DFT results

InGaZnO$_4$ (amorphous), In atom (bonded to 5 O at 2.05 to 2.37 Å), defect-free, quenched sample 5; r²SCAN with semicore states (remark: such values missed their lab check, which had only other elements; a learned potential made the glass); ¹¹⁵In NQCC (C_Q) -278 MHz